tetragonal nickel indium gallium nitride (Ni₆InGaN) (No. 129) / SCAN+rVV10 (remark: doubtful: it includes the strain energy of another functional's geometry) / ΔEf: -0.18 eV per atom
orthorhombic BaClNPb (No. 25), pressure: 1.5 GPa / DFT (r2SCAN) / density of states within about 0.2 eV of the Fermi energy: 0.237 states/eV per atom / mean Fermi speed: 3.887 10⁵ m/s
tetragonal intermetallic BaCaPt (No. 129) / hybrid DFT (HSE06) / calculated band gap Eg: 0.00 eV
rhombohedral Cl₂Sr₂Te (No. 166), in the unit cell of Sr₂TeBr₂ / HSE06+D3 / calculated Eg^dir: 3.839 eV / Hill shear modulus: 4.71 GPa / Young's modulus E in the Hill approximation: 11.26 GPa / elastic stiffness c11: 39.81 GPa / elastic stiffness c12: 8.17 GPa / elastic stiffness c13: -0.38 GPa
monoclinic C₁₆H₁₀HgN₄S₄ (No. 5) / HSE06+D3 / calculated band gap Eg: 3.61 eV
tetragonal lithium copper bismuth sulfide (Li₂CuBiS₄) (No. 121) / DFT (PBEsol) / atomic volume: 21.0 Å3/atom
orthorhombic AsAu₃BaGe₄Sr (No. 25) / SevenNet-0 (machine-learned potential) / Hill shear modulus: 4.89 GPa / Young's modulus E in the Hill approximation: 14.29 GPa / ν (Hill average): 0.461 / polycrystalline P-wave velocity: 2.826 km/s / transverse elastic wave velocity in the polycrystal: 0.764 km/s / elastic Debye temperature θD: 90.75 K
PbFCl-type gadolinium oxide chloride, uniaxially strained by +1.5% along [001] / optB86b-vdW+U+SOC / largest single-site spin moment (m_max): 6.803 Bohr magnetons / maximum on-site orbital magnetic moment (absolute value): 0.009 Bohr magnetons